Simulation summary

formula  symmetry  functional  remark  mixing enthalpy with respect to Pm3̄m Ca₃SnO and Pm3̄m Sr₃SnO [meV per atom]
Sr₂CaSnO  P4/mmm, No. 123  B1WC  doubtful: the cell and its end members may not have kept one structure  19.85